First-principles data

Q: What does DFT (r2SCAN) give for IrNi6Cu5 in Immm?
A: The magnetic moment per atom is 0.3 μ_B/atom.

Task: estimate the DFT-PBEsol result for germanium at the antimony position (Ge(Sb)) in AuSnSb in F-43m (1/8 substitution).
Answer: electronic density of states near the Fermi level (within about 0.4 eV) 0.406 states/eV per atom

Task: estimate the rev-vdW-DF2 result for the (100) surface of TaIr2Cu in I4/mmm (7.9 Å film) (remark: doubtful).
Answer: electronic density of states near the Fermi level (within about 0.2 eV) 0.773 states/eV per atom

Task: estimate the DFT-PBEsol result for a neutral fluorine interstitial (F(i)) in BaIrRhO6 in P312 (27-atom simulation cell).
Answer: electronic density of states near the Fermi level (within about 0.4 eV) 0.593 states/eV per atom

Task: estimate the DFT (r2SCAN) result for TiSi4C5 in Imm2.
Answer: calculated largest Eg near the Fermi energy 1.534 eV and calculated HOMO-LUMO gap 1.534 eV

Task: estimate the DFT (r2SCAN) result for GdCu2O4 in I41/a.
Answer: electronic density of states near the Fermi level (within about 0.4 eV) 0.228 states/eV per atom, near-EF spin polarization 88.49 % and largest on-site spin moment 6.957 μ_B

Task: estimate the DFT (r2SCAN) result for the (001) surface of Sc2SbS in Pnma (19.6 Å film).
Answer: mean nearest-neighbour distance 2.602 angstrom, geometric slab thickness excluding atomic radii 18.82 angstrom and shortest interatomic distance d_min 2.370 angstrom

Task: estimate the PBEsol+DMFT result for NbNiAl2 in I-4m2.
Answer: maximum dynamically screened moment of a d shell in the paramagnetic state 0.192 μ_B and maximum instantaneous local moment of a d shell 1.759 μ_B

Task: estimate the DFT-PBEsol result for Hf2ZrMo3N6 in P-62m.
Answer: E_f -1.1 eV atom⁻¹

Q: What does DFT (r2SCAN) give for Mg2CuInS4(100) in I-42m (14.0-Å-thick slab)?
A: The E_surf is 1.2 J/m2.

Q: What does hybrid DFT (HSE06) give for Pt6Cu5Al(010) in Cmmm (11.7-Å-thick slab)?
A: The vacuum work function is 5.0 eV.

Task: estimate the DFT-PBEsol result for cobalt at the iridium position (Co(Ir)) (5-fold site) in LaIr2SnGe in Cmme (1/12 substitution).
Answer: electronic density of states near the Fermi level (within about 0.4 eV) 0.609 states/eV per atom

Task: estimate the hybrid DFT (HSE06) result for Ir4PtCu in Amm2.
Answer: electronic density of states near the Fermi level (within about 0.4 eV) 0.801 states/eV per atom

Task: estimate the DD-RSH-CAM result for iodine at the selenium position (I(Se)) in zincblende BeSe in F-43m (doped with 6.25% iodine).
Answer: calculated largest Eg near the Fermi energy 3.088 eV and calculated HOMO-LUMO gap 0.000 eV
Experimentally, undoped BeSe (F-43m) has a band gap of 4.2 eV.

Task: estimate the HSE12+SOC result for Y6Au4AlGa in I4/mmm.
Answer: electronic density of states near the Fermi level (within about 0.4 eV) 0.386 states/eV per atom and formation energy referenced to the P4/mmm phases of Y3Au2Al and Y3Au2Ga 2.494 meV atom⁻¹

Task: estimate the HSE06+D3 result for a sheet of beta-As2Te3 in R-3m (3-layer-thick film).
Answer: VBM depth below vacuum 4.9 eV

Task: estimate the hybrid DFT (HSE06) result for CoCuAl3(11-20) in R3m (8.2-Å-thick slab) (remark: doubtful).
Answer: vacuum work function 3.9 eV

Task: estimate the DFT-PBEsol result for a neutral copper vacancy defect (v(Cu)) in K2CuP in Cmcm (32-atom simulation cell) (remark: doubtful).
Answer: total spin moment per cell 0.086 μ_B and largest on-site spin moment 0.013 μ_B

Q: What does DFT (LDA) give for NaHg5S6 in P1 (far configuration) (remark: doubtful: it includes the strain energy of another functional's geometry)?
A: The E(pair) − E(isolated defects) is -0.127 eV.

Q: What does PBEsol+DMFT give for a neutral tungsten vacancy defect (v(W)) (site 5 of 5) in W5CrN6 in P3m1 (48-atom simulation cell)?
A: The maximum dynamically screened moment of a d shell in the paramagnetic state is 1.710 μ_B and the maximum instantaneous local moment of a d shell is 2.416 μ_B.

Q: What does vdW-DF2 give for CdGa2GeN4 in I-42m?
A: The electron effective mass m* is 0.07 m0.

Task: estimate the DFT (LDA) result for I substituting for S (4-fold site) in chalcostibite CuSbS2 in Pnma (6.25% I).
Answer: calculated HOMO-LUMO gap 0.000 eV

Task: estimate the DFT (LDA) result for Ti4SnC2P(11-20) in P-6m2 (4.7-Å-thick slab).
Answer: electronic density of states near the Fermi level (within about 0.2 eV) 0.682 states/eV per atom

Task: estimate the r2SCAN+rVV10 result for Fr2WBr6(111) in Fm-3m (12.3-Å-thick slab).
Answer: calculated VBM–CBM gap 0.0 eV